Simulation summary

| Formula | Space group | System | Method | Result |
|---|---|---|---|---|
| GeSiTe3 | No. 162 | - | r2SCAN+rVV10 | Fermi-level DOS including spin-orbit effects 0.47 per eV per atom |
| palladium boride (Pd4B) | No. 15 | (010) face, outermost layer 2 Pd, subsurface B | DFT (r2SCAN) | isotropic part of the surface stress tensor (positive for tension) 1.3 N/m |
| Cd(HF)(AsF6)2 | No. 14 | In-for-Cd substitution | r2SCAN with HSE06 band edges | (+/0) charge transition level above the VBM 5.52 eV; (+/0) charge transition level below the CBM 1.47 eV; (0/−) charge transition level above the VBM 5.53 eV; (0/−) charge transition level below the CBM 1.46 eV |
| Ce3CI5(010) | No. 2 | outermost layer I, subsurface I and CeI | DFT (r2SCAN) | outward relaxation of surface I atoms relative to the slab center 0.01 Å |